bare (0001)-oriented ruthenium surface, surface Ru atom (bonded to H and 9 Ru; level with the adsorbate-free surface's top heavy atom; one of 2 alike) beside reacted trisilylamine (split into H6NSi3 (on Ru) and 3 × H (on Ru)), coverage 0.99 per nm² by RPBE ΔSCF on r2SCAN+rVV10 geometries (remark: its lab check passed, but had no case like this; other products may be lower) => core-level Ru 3d5/2 binding energy (from the Fermi level, calibrated to one measured line) 279.70 eV, core-level Ru 3d5/2 binding-energy shift (relative to the substrate's own line) -0.29 eV